Computed values

At the LDA level, HfSnS₂Se₂ in Cm (-4.5% axial strain in the [001] direction) shows an average DOS within approximately ±0.2 eV of the Fermi level of 0.152 states/eV per atom.
According to r2SCAN, Sr₂MnO₂F₂ in I4/mmm (with the lattice vectors of Sr₂CuO₂F₂) has a magnetic moment per atom of 0.47 Bohr magnetons per atom.
According to PBEsol, Sr₂Zn₃Ge in R-3m has a lowest q = 0 optical phonon frequency ν_opt (minus sign if imaginary) of 84.72 cm^-1, an e-ph resistivity at 300 K (I ∥ ab) of 44.33 μΩ·cm, a phonon contribution to the c-axis resistivity at 300 K of 27.04 μΩ·cm, a dimensionless electron–phonon coupling λel-ph of 0.802 and a mean free path of electrons at 300 K of 3.494 nm.
According to LDA, CaRu₂Al₃ in P4/mmm has an average DOS within approximately ±0.2 eV of the Fermi level of 0.593 states/eV per atom.
At the MACE-MPA-0+D3(BJ) (machine-learned potential) level, Ga₂Al₃As₃Sb₂ in Imm2 (under biaxial strain of -1.5% in the (001) plane) shows an atomic volume of 24.7 Å^3/atom.
According to PBEsol, Mg2ZrN2 in P-3m1 has an ab-plane ρ × λ of 15.00 10⁻¹⁶ Ω m², a bulk resistivity × MFP, c direction of 46.49 10⁻¹⁶ Ω m² and a Hill-averaged Poisson ratio of 0.286.
According to r2SCAN, PbSiCSn in R3m (remark: without LO-TO splitting) has an ω_max(Γ) of 811 cm^-1.
According to PBEsol, WTa5C6 in C222 has a Debye temperature ΘD from the average sound velocity of 353.8 K.
According to HSE06, TiNbMoSi₅ in P4/mmm (with the lattice vectors of TiNbMoAl₅) has a calculated Eg of 0.00 eV.
At the r2SCAN level, Ba₂Nb₂Se₂OF₂ in I4/mmm shows a calculated Eg of 0.00 eV.
According to revTPSS, Hf₂NS in P6₃/mmc has an average DOS within approximately ±0.2 eV of the Fermi level of 0.396 states/eV per atom.
At the MACE-MPA-0 (machine-learned potential) level, PbAl2Si2O8 in P-3 shows a shear modulus (VRH average) of 37.21 GPa, a VRH-averaged elastic modulus E of 97.58 GPa, an elastic tensor component C11 of 160.5 GPa, an elastic tensor component C12 of 67.66 GPa, an elastic tensor component C13 of 50.13 GPa and an elastic tensor component C33 of 127.5 GPa.